First-principles data

Zn$_{2}$Hg$_{2}$STe$_{3}$ (space group Cm) was studied in hybrid DFT (HSE06), where its theoretical bandgap equals 0.17 eV.
Within DFT (r2SCAN), Ba$_{2}$Hf$_{2}$ZrO$_{8}$ (space group C2/m) is found to have an isotropic shear modulus μ (Hill approximation) of 42.26 GPa, a modulus of elasticity (Hill average) of 112.7 GPa, a ΔE$_{mix}$ vs. C2/m Ba$_{2}$Hf$_{3}$O$_{8}$ and C2/m Ba$_{2}$Zr$_{3}$O$_{8}$ of 4.560 meV/atom, a Poisson's ratio (Hill) of 0.333, a polycrystalline P-wave velocity of 5.054 km/s and a transverse wave speed c$_{T}$ in a polycrystalline solid of 2.527 km/s.
The (1 0 0) facet of In$_{2}$GaAs$_{2}$Sb (space group I-4m2) (slab thickness = 6.4 Å) was studied in GW (G₀W₀@r2SCAN), where its theoretical lowest direct bandgap equals 1.343 eV.
Rb$_{2}$TeBr$_{4}$I$_{2}$ (space group I4/m) was studied in DFT (PBEsol), where its C$_{33}$ equals 19.34 GPa, its C$_{44}$ equals 4.84 GPa, its Poisson's ratio (Hill) equals 0.317, its polycrystalline P-wave velocity equals 1.982 km/s, its transverse wave speed c$_{T}$ in a polycrystalline solid equals 1.027 km/s and its Debye temperature (elastic) equals 102.6 K.
Within DFT (r2SCAN), Nb$_{2}$MoGa$_{2}$ (space group P4/mbm) is found to have a formation energy from the elements of -0.34 eV/atom.
Within r2SCAN+SOC, Ca$_{6}$AlFeO$_{2}$ (space group Fm-3m) is found to have a density of electronic states g(E) within roughly 0.4 eV on either side of the Fermi level of 0.828 states/eV per atom, a largest atomic spin magnetic moment of 2.894 Bohr magnetons and a largest orbital moment magnitude on any atom of 0.141 Bohr magnetons.
Within r2SCAN+SOC, TiMoCN (space group P3) is found to have a density of electronic states g(E) within roughly 0.4 eV on either side of the Fermi level of 0.374 states/eV per atom.
Within DFT (r2SCAN), ZrTi$_{6}$Sb$_{6}$ (space group P6/mmm) is found to have a cell parameter a of 5.676 angstrom, a lattice constant c of 9.308 angstrom, a density ρ of 7.091 g cm⁻³, an avg. NN distance r$_{NN}$ of 2.852 angstrom and a shortest interatomic contact of 2.833 angstrom.